Calculated properties

Within r²SCAN ΔSCF, nitrogen in an interstitial position in HZO (HfZrO₄) (Pc, No. 7) (polar orthorhombic phase, Hf and Zr in alternate (001) planes, charge -3, on the O site with 2 Zr at 2.04 to 2.16 Å and 1 Hf at 2.13 Å, atom: Hf with 6 O at 2.04 to 2.37 Å and 1 N at 2.07 Å, 2.1 Å from the defect) (remark: such values missed their lab check, which had only other elements; metastable, as the same atoms form a lower defect; the frozen core may make Hf's shifts 10 to 20% too large) is found to have a Hf 4f core-level shift relative to the perfect crystal of -0.69 eV, an initial-state component of the hafnium 4f XPS chemical shift, referenced to the defect-free host of -0.54 eV and a final-state contribution to the Hf 4f core-level shift relative to the perfect crystal of -0.15 eV.

Within HSE06 ΔSCF on r²SCAN geometries, a native hafnium interstitial in monoclinic hafnia (charge +2, atom: Hf with 7 O at 2.11 to 2.47 Å and 2 Hf at 2.55 to 2.78 Å, part of the defect) (remark: such values missed their lab check, which had only other elements; the frozen core may make Hf's shifts 10 to 20% too large) is found to have a Hf 4f core-level shift relative to the perfect crystal of -1.65 eV.

Within HSE06 ΔSCF, a Hf atom (bonded to 6 O at 1.92 to 2.23 Å; 3.0 Å from the defect's centre; 5.9 Å into the amorphous HfO2 from the interface) at interstitial H (charge +1; 4.7 Å into the amorphous HfO2 from the interface) in a stack of amorphous HfO₂ on an amorphous Al₂O₃ substrate (remark: atoms' shifts narrowly missed their lab check; one small model of the interface; the frozen core made Hf's shifts 21% too large in test molecules) is found to have a Hf 4f BE shift vs. the same atom without the defect of 0.16 eV.